First-principles data

When a cobalt substitutional on titanium in Ti₃Ca₂O₈ (C2/m) (Wyckoff position 2a at (0, 0, 0), chemical potentials most favourable to the defect) is calculated with r2SCAN with HSE06 band edges (remark: further charges may be stable), the formation energy at the VBM for charge state +1 is -0.22 eV. We ran r2SCAN+rVV10 shifted to the HSE06 gap on C₄₀H₂₄F₄N₂O₈Rh₂ (P-1) and found that its direct optical absorption coefficient α at λ = 589 nm is 17 per μm.